Computed values

crystal; symmetry; method; atomic volume [Å³/atom]
LaIrSi-type BaPtAs; -; DFT-r2SCAN; 25.8
tetragonal LiInSiTe₄; I4̄, No. 82; r2SCAN+rVV10; 33.2